First-principles data

1. Zn_2 cluster on monolayer WSe2, lowest-energy structure found, unreacted with the surface: HSE06+D3(BJ)//r2SCAN+rVV10 (remark: the same calculation in r2SCAN+rVV10 missed its lab check; the program warned about an electronic state) energy released per atom when isolated adatoms aggregate into the cluster (positive if exothermic) -0.06 eV, detachment energy of one atom to an isolated adatom -0.12 eV, binding energy per atom relative to free atoms (positive = bound) 0.37 eV
2. 2-atom Pt nanocluster on ML h-BN, lowest-energy structure found, unreacted with the surface: rev-vdW-DF2 (remark: the same calculation in r2SCAN+rVV10 missed its lab check) energy released per atom when isolated adatoms aggregate into the cluster (positive if exothermic) 0.70 eV, detachment energy of one atom to an isolated adatom 1.40 eV, energy per metal atom referenced to the bulk phase of the metal 3.40 eV
3. 2-atom Ru cluster on β-Si3N4(0001) with 6.0 Si-H and 6.0 NH per nm², most stable structure found, including reactions with the surface: rev-vdW-DF2 (remark: the same calculation in r2SCAN+rVV10 missed its lab check; it reacts with the surface, and a lower structure may well be missing) energy released per atom when isolated adatoms aggregate into the cluster (positive if exothermic) 1.34 eV, energy per metal atom referenced to the bulk phase of the metal 3.07 eV, binding energy per atom relative to free atoms (positive = bound) 4.09 eV
4. Ni2 cluster on Ta(110), lowest-energy structure found, unreacted with the surface: r2SCAN+rVV10 (remark: this method missed its lab check) energy released per atom when isolated adatoms aggregate into the cluster (positive if exothermic) 0.03 eV, detachment energy of one atom to an isolated adatom 0.07 eV, energy per metal atom referenced to the bulk phase of the metal -0.14 eV, binding energy per atom relative to free atoms (positive = bound) 4.99 eV
5. a 2-atom Ru cluster on α-cristobalite SiO2(101) with 4.9 Si-H per nm², lowest form found, including any reaction with the surface: DFT (PBEsol) (remark: the same calculation in r2SCAN+rVV10 missed its lab check; it reacts with the surface, and a lower structure may well be missing) energy released per atom when isolated adatoms aggregate into the cluster (positive if exothermic) 1.46 eV, energy per metal atom referenced to the bulk phase of the metal 3.37 eV, binding energy per atom relative to free atoms (positive = bound) 4.40 eV
6. Cu6 supported on Si(100)-2×1 saturated with OH and H (one of each per dimer, all OH on the same side of the row), lowest-energy structure found, unreacted with the surface: DFT (PBEsol) (remark: the same calculation in r2SCAN+rVV10 missed its lab check; an atom lies within the surface; includes the cost of raising sunken adatoms to the surface; rests on an intact structure that is metastable against reacting with the surface; the flat form isn't level) energy released per atom when isolated adatoms aggregate into the cluster (positive if exothermic) 0.42 eV, detachment energy of one atom to an isolated adatom 0.66 eV
7. Ir_3 cluster on Mo(110) with a 1/2 ML (2×1) O overlayer in threefold hollows, most stable structure found, including reactions with the surface: DFT (PBEsol) (remark: the same calculation in r2SCAN+rVV10 missed its lab check; may include a change of the surface itself; it reacts with the surface, and a lower structure may well be missing) energy released per atom when isolated adatoms aggregate into the cluster (positive if exothermic) 1.04 eV, energy per metal atom referenced to the bulk phase of the metal 0.70 eV, binding energy per atom relative to free atoms (positive = bound) 7.68 eV
8. a 2-atom Mo cluster on TiN(111), with a full layer of O in the places of the next N, and H on one O in three, lowest form found, unreacted with the surface: r2SCAN+rVV10 (remark: this method missed its lab check; rests on an intact structure that is metastable against reacting with the surface; an idealized termination) energy released per atom when isolated adatoms aggregate into the cluster (positive if exothermic) 1.06 eV, detachment energy of one atom to an isolated adatom 2.12 eV
9. 3-atom Ti cluster on Ru(0001), with a full layer of H in fcc hollows, most stable structure found, including reactions with the surface: DFT (PBEsol) (remark: the same calculation in r2SCAN+rVV10 missed its lab check; it reacts with the surface, and a lower structure may well be missing) energy released per atom when isolated adatoms aggregate into the cluster (positive if exothermic) 0.39 eV, energy per metal atom referenced to the bulk phase of the metal -0.31 eV, binding energy per atom relative to free atoms (positive = bound) 6.13 eV
10. a 4-atom Ta cluster on bare β-Mo2N(001), lowest form found, unreacted with the surface: RPBE (remark: the same calculation in r2SCAN+rVV10 missed its lab check; rests on an intact structure that is metastable against reacting with the surface) energy released per atom when isolated adatoms aggregate into the cluster (positive if exothermic) 0.80 eV, detachment energy of one atom to an isolated adatom 1.62 eV, energy per metal atom referenced to the bulk phase of the metal 1.28 eV, binding energy per atom relative to free atoms (positive = bound) 6.20 eV, reaction energy for dissociation into adsorbed fragments of 2 and 2 atoms 2.08 eV
11. cluster of 4 Ag atoms on a 4H-SiC(0001) surface whose top-layer Si atoms are each terminated by a single H, lowest-energy structure found, unreacted with the surface: r2SCAN+rVV10 (remark: this method missed its lab check) energy released per atom when isolated adatoms aggregate into the cluster (positive if exothermic) 1.13 eV, detachment energy of one atom to an isolated adatom 1.82 eV, energy per metal atom referenced to the bulk phase of the metal 1.67 eV, binding energy per atom relative to free atoms (positive = bound) 1.50 eV, reaction energy for dissociation into adsorbed fragments of 2 and 2 atoms 1.18 eV
12. a 2-atom Al cluster on Ti(0001), lowest form found, unreacted with the surface: r2SCAN+rVV10 (remark: this method missed its lab check; the slab's magnetism may be an artefact) energy released per atom when isolated adatoms aggregate into the cluster (positive if exothermic) 0.17 eV, detachment energy of one atom to an isolated adatom 0.34 eV, energy per metal atom referenced to the bulk phase of the metal -0.09 eV, binding energy per atom relative to free atoms (positive = bound) 3.83 eV
13. supported Pt_5 cluster on hydroxylated α-Al2O3(0001) at a bridging-OH density of 15.3 nm⁻², lowest-energy structure found, unreacted with the surface: DFT (PBEsol) (remark: the same calculation in r2SCAN+rVV10 missed its lab check) energy released per atom when isolated adatoms aggregate into the cluster (positive if exothermic) 1.82 eV, detachment energy of one atom to an isolated adatom 2.63 eV, energy per metal atom referenced to the bulk phase of the metal 2.39 eV, reaction energy for dissociation into adsorbed fragments of 3 and 2 atoms 3.32 eV
14. Au_3 cluster on monolayer MoS2, lowest-energy structure found, unreacted with the surface: r2SCAN+rVV10 (remark: this method missed its lab check) energy released per atom when isolated adatoms aggregate into the cluster (positive if exothermic) 1.06 eV, detachment energy of one atom to an isolated adatom 1.25 eV, energy per metal atom referenced to the bulk phase of the metal 1.72 eV, binding energy per atom relative to free atoms (positive = bound) 2.10 eV
15. Pd3 cluster on Cu(111), lowest-energy structure found, unreacted with the surface: DFT (PBEsol) (remark: the same calculation in r2SCAN+rVV10 missed its lab check) energy released per atom when isolated adatoms aggregate into the cluster (positive if exothermic) 0.33 eV, detachment energy of one atom to an isolated adatom 0.59 eV, energy per metal atom referenced to the bulk phase of the metal 0.65 eV, binding energy per atom relative to free atoms (positive = bound) 3.80 eV
16. Cu_6 on clean tetragonal W2N(001) (β-Mo2N structure), lowest-energy structure found, unreacted with the surface: RPBE (remark: the same calculation in r2SCAN+rVV10 missed its lab check; the surface is metastable, as it has a lower form; the flat form isn't level) energy released per atom when isolated adatoms aggregate into the cluster (positive if exothermic) 0.06 eV, detachment energy of one atom to an isolated adatom -0.10 eV, energy per metal atom referenced to the bulk phase of the metal 0.08 eV, binding energy per atom relative to free atoms (positive = bound) 2.96 eV, reaction energy for dissociation into adsorbed fragments of 4 and 2 atoms 0.84 eV, reaction energy for dissociation into adsorbed fragments of 3 and 3 atoms 0.50 eV